Task: estimate the r2SCAN+rVV10 result for substitutional Cr on the Bi site (Cr_Bi) in tellurobismuthite (bismuth telluride).
Answer: shortest Cr–Te separation, defect charge 0 2.80 angstrom, Cr dopant offset from the lattice site at q = 0 0.31 angstrom, shortest Cr–Te separation, defect charge -1 2.82 angstrom and Cr dopant offset from the lattice site at q = -1 0.22 angstrom